We ran DFT-r2SCAN on CaIn2SnO6 (space group #146) and found that its occupation n_5p per Sn atom is 0.9, its normalized first moment of the occupied Sn 5p projected density of states about the VBM is -3.09 eV, its occupation n_2p per O atom is 5.0 and its normalized first moment of the occupied O 2p projected density of states about the VBM is -1.64 eV.

We ran DFT-r2SCAN on Fr3TeF8 (space group #121) and found that its formation energy is -2.5 eV atom⁻¹.